First-principles data

We ran G0W0@ωB97X-D3(BJ)//ωB97X-D3(BJ) on gaseous Al(SH)2 (name: bis(sulfanyl)aluminium) (remark: not checked against measurements) and found that its binding energy of occupied level 7 (counted from the highest, with levels of like energy grouped) is 13.1 eV, its binding energy of occupied level 8 (counted from the highest, with levels of like energy grouped) is 13.9 eV, its binding energy of occupied level 9 (counted from the highest, with levels of like energy grouped) is 15.0 eV, its binding energy of occupied level 10 (counted from the highest, with levels of like energy grouped) is 22.3 eV and its binding energy of occupied level 11 (counted from the highest, with levels of like energy grouped) is 22.6 eV.
We ran r2SCAN meta-GGA on a defect pair of lithium incorporated on the aluminum sublattice and yttrium incorporated on the aluminum sublattice in wurtzite AlN (P6_3mc) (most favourable atomic arrangement for each defect charge) (remark: not checked against measurements) and found that its lowest principal value of the elastic dipole (positive if it expands the crystal) (charge -2, Fermi level at the valence band top) is 0.0 eV, its middle principal value of the elastic dipole (positive if it expands the crystal) (charge -2, Fermi level at the valence band top) is 32.4 eV and its highest principal value of the elastic dipole (positive if it expands the crystal) (charge -2, Fermi level at the valence band top) is 33.6 eV.